Calculated properties

PtHg$_2$GaPb$_2$ in R-3m, neutral antisite platinum on the gallium sublattice, pure-element reservoirs, 24-atom supercell
functional: r²SCAN
remark: doubtful: it includes the strain energy of another functional's geometry
E$_{form}$: -0.21 eV

brookite TiO$_2$(010) in Pbca, 13.8 Å thick film
functional: r²SCAN
IP: 8.16 eV
observed: TiO2 (anatase, I41/amd): ionisation energy 7.3 eV (valence band maximum relative to vacuum)

Zn2PBr in P3m1, sheet, 4 layers
functional: MS2
remark: doubtful
CBM depth below vacuum: 3.80 eV

TaB(001) in Fm-3m, 4.6 Å thick film
functional: GGA-PBEsol
remark: doubtful: it includes the strain energy of another functional's geometry
surface energy σ: 2.66 J m-2

Fe$_3$ZnC in Pm-3m
functional: GGA-PBE
DOS near E$_F$ (about ±0.4 eV): 0.853 states/eV per atom
spin polarisation in the vicinity of the Fermi level: -49.05 %
maximum local spin moment: 1.453 μ_B

Ta$_3$AlC$_2$ MAX phase
functional: MS2
DOS near E$_F$ (about ±0.4 eV): 0.186 states/eV per atom

CeNi$_2$Ge$_2$(100) in I4/mmm, 4.1 Å thick film
functional: r²SCAN
DOS near E$_F$ (about ±0.2 eV): 1.784 states/eV per atom

vacancy-ordered double perovskite Cs$_2$SnBr$_6$(111), 18.7 Å thick film
functional: GGA-PBE
remark: doubtful: it includes the strain energy of another functional's geometry
surface energy σ: 0.04 J m-2